Calculated properties

* a-InGaZnO$_4$ (cooling rate 3 K/ps), O atom (bonded to 3 Ga; 3.74 Å from the defect) at an O vacancy holding two H (charge 0; as two H on metals; the missing O was bonded to 1 In, 1 Ga and 2 Zn; nearest metals Ga at 1.9 Å, Zn at 2.2 Å, In at 2.4 Å, Zn at 2.5 Å and Ga at 3.5 Å): DFT-r2SCAN (remark: such values missed their lab check; a learned potential made the glass) ¹⁷O quadrupole coupling constant (C_Q) 4.07 MHz, asymmetry parameter of the nuclear quadrupole interaction 0.56